DFT results

[HSE06] YScCu2O2Se2 (P4mm, #99), point defect La_Y, sublattice concentration 1/4: theoretical widest gap near the Fermi level = 2.051 eV, theoretical gap between filled and empty levels = 2.051 eV